Within HISS, an O vacancy with added N near the interface of amorphous SiO2 on amorphous InGaZnO4 (0.3 Å into the amorphous SiO2 from interface 1) (remark: one site in one model; a metastable level in HSE06; the passivant doesn't stay bonded at the defect; the defect moves or rebonds away from this site; a nearby site is lower; a lower state of another sort isn't counted; includes a wider rearrangement of the stack; an unsure charge correction; its depth differs with its charge; the same calculation in HSE06 missed its lab check) is found to have a +5/+4 trap level above the valence band edge of amorphous InGaZnO4 of 2.64 eV.
an O vacancy with added S near the interface of amorphous Al2O3 on amorphous InGaZnO4 (0.6 Å into the amorphous Al2O3 from interface 1) was studied in r2SCAN meta-GGA (remark: one site in one model; one charge is only metastable; the glass itself may hold the carrier; the passivant doesn't stay bonded at the defect; includes a wider rearrangement of the stack; an unsure charge correction; its depth differs with its charge; the same calculation in HSE06 missed its lab check), where its +6/+4 trap level above the valence band edge of amorphous InGaZnO4 equals 0.24 eV.
S-decorated O vacancy near the interface of amorphous HfO2 on amorphous InGaZnO4 (0.0 Å deep in a-HfO2, measured from interface 1) was studied in HSE06 hybrid DFT (remark: one site in one model; the glass itself may hold the carrier; the defect moves or rebonds away from this site; includes a wider rearrangement of the stack; this method missed its lab check), where its +6/+4 trap level above the valence band edge of amorphous InGaZnO4 equals 2.29 eV and its +6/0 trap level above the valence band edge of amorphous InGaZnO4 equals 2.28 eV.